DFT results

rigid-ion Morse (force field) run on tetragonal rutile stannic oxide, -0.75% [001] uniaxial strain finished: softest optical mode frequency at q = 0 (negative if unstable) = 170.9 cm-1
r²SCAN run on hcp Mg (space group P63/mmc) finished: softest optical mode frequency at q = 0 (negative if unstable) = 137.6 cm-1
r²SCAN run on BSb (boron antimonide), nanosheet, under an in-plane biaxial strain of +2% finished: softest optical mode frequency at q = 0 (negative if unstable) = 118.2 cm-1
PBE+D3(BJ) run on tetragonal ZnSe (zinc(II) selenide) (space group P4/nmm), -3% biaxial strain parallel to (001) finished: softest optical mode frequency at q = 0 (negative if unstable) = 84.49 cm-1, relative permittivity ε_r (electronic contribution, averaged over directions) = 7.466; vs measured: unstrained ZnSe (F-43m): electronic permittivity = 5.7
PET-OMAD-S (machine-learned potential) run on antifluorite potassium monoxide, -0.8% [111] uniaxial strain finished: softest optical mode frequency at q = 0 (negative if unstable) = 153.8 cm-1
PET-OMat-S (machine-learned potential) run on tetragonal Ge3Si (space group P-4m2) finished: softest optical mode frequency at q = 0 (negative if unstable) = 88.47 cm-1
GGA-PBE run on orthorhombic Al2O3 (aluminium oxide) (space group Pnnm), at p = 4 GPa finished: softest optical mode frequency at q = 0 (negative if unstable) = 50.89 cm-1, relative permittivity ε_r (electronic contribution, averaged over directions) = 2.688, n_avg (long-wavelength limit, mean over directions) = 1.640; vs measured: Al2O3 (phase not stated) at ambient pressure: electronic permittivity = 3.13, refractive index = 1.77 (approximate)
Tersoff (force field) run on trigonal GeSi5 (space group P3m1), at p = 2 GPa finished: softest optical mode frequency at q = 0 (negative if unstable) = 116.2 cm-1
PET-OMat-S (machine-learned potential) run on cubic CoSiC (space group F-43m) finished: softest optical mode frequency at q = 0 (negative if unstable) = -215.4 cm-1
MACE-MPA-0+D3(BJ) (machine-learned potential) run on Na2Ba6TaBiO12 (space group R-3) finished: softest optical mode frequency at q = 0 (negative if unstable) = 74.08 cm-1
GGA-PBE run on orthorhombic CaNaAsO4 (space group Pnma), +4.5% biaxial strain parallel to (001) finished: softest optical mode frequency at q = 0 (negative if unstable) = 71.51 cm-1
vdW-DF-cx run on beta-Si3N4 (space group P63/m), -3% uniaxial strain along [1-100] finished: softest optical mode frequency at q = 0 (negative if unstable) = 153.7 cm-1
GGA-PBE run on trigonal AlGa2As2Sb (space group P3m1) finished: softest optical mode frequency at q = 0 (negative if unstable) = 45.42 cm-1
GGA-PBE run on monoclinic Hf3TiO8 (space group C2/m) finished: softest optical mode frequency at q = 0 (negative if unstable) = 61.97 cm-1, relative permittivity ε_r (electronic contribution, averaged over directions) = 5.370
PET-OMAD-S (machine-learned potential) run on hexagonal Zn2CdO3 (space group P63mc), +2.4% [0001] uniaxial strain finished: softest optical mode frequency at q = 0 (negative if unstable) = 28.42 cm-1
GGA-PBE run on rhombohedral NaNbO3 (sodium niobium oxide) (space group R3m) finished: softest optical mode frequency at q = 0 (negative if unstable) = 90.30 cm-1, relative permittivity ε_r (electronic contribution, averaged over directions) = 5.127, n_avg (long-wavelength limit, mean over directions) = 2.264, optical anisotropy Δn (n_e − n_o) = -0.107